Calculated properties

formula, space group, method, result
K2NiCl6, Fm-3m, r2SCAN+U+rVV10, minimum nickel–chlorine bond distance d_min 2.23 Å; minimum potassium–chlorine bond distance d_min 3.35 Å
C13H14ClNO7S, P-1, r2SCAN+rVV10, minimum carbon–hydrogen bond distance d_min 1.08 Å; minimum carbon–oxygen bond distance d_min 1.21 Å; minimum carbon–nitrogen bond distance d_min 1.29 Å; shortest C–C distance 1.39 Å; minimum oxygen–sulfur bond distance d_min 1.44 Å; minimum carbon–chlorine bond distance d_min 1.73 Å
TiAuGa2, P4/mmm, r2SCAN meta-GGA, minimum gold–gallium bond distance d_min 2.80 Å; minimum titanium–gallium bond distance d_min 2.80 Å
ScAuSi, P63mc, r2SCAN meta-GGA, minimum gold–silicon bond distance d_min 2.54 Å; minimum scandium–gold bond distance d_min 2.81 Å
C6H5BrN2, P2_1/c, r2SCAN+rVV10, minimum hydrogen–nitrogen bond distance d_min 1.05 Å; minimum carbon–hydrogen bond distance d_min 1.08 Å; minimum carbon–nitrogen bond distance d_min 1.16 Å; shortest C–C distance 1.38 Å; minimum hydrogen–bromine bond distance d_min 2.14 Å
LaPt2Al4Si, P4/nmm, r2SCAN meta-GGA, minimum platinum–silicon bond distance d_min 2.41 Å; minimum platinum–aluminum bond distance d_min 2.55 Å; minimum lanthanum–silicon bond distance d_min 3.23 Å
CsPu2O8, P1, r2SCAN meta-GGA, minimum plutonium–oxygen bond distance d_min 1.78 Å; minimum cesium–oxygen bond distance d_min 3.09 Å
Ag3CrCl8, C222, r2SCAN+U+rVV10, minimum chromium–chlorine bond distance d_min 2.35 Å; minimum silver–chlorine bond distance d_min 2.46 Å
SrMgIn, Pnma, r2SCAN meta-GGA, minimum magnesium–indium bond distance d_min 2.97 Å; minimum strontium–indium bond distance d_min 3.51 Å
C21H12ClN3O, P-1, r2SCAN+rVV10, minimum carbon–hydrogen bond distance d_min 1.08 Å; minimum carbon–nitrogen bond distance d_min 1.16 Å; minimum carbon–oxygen bond distance d_min 1.36 Å; shortest C–C distance 1.38 Å; minimum carbon–chlorine bond distance d_min 1.74 Å
Cs2MgZnAs2, Ibam, r2SCAN+rVV10, minimum zinc–arsenic bond distance d_min 2.62 Å; minimum magnesium–arsenic bond distance d_min 2.70 Å; minimum cesium–arsenic bond distance d_min 3.48 Å
Ba3MgIn3, C2/m, r2SCAN meta-GGA, shortest In–In distance 2.91 Å; minimum magnesium–indium bond distance d_min 3.04 Å; minimum barium–magnesium bond distance d_min 3.60 Å; minimum barium–indium bond distance d_min 3.66 Å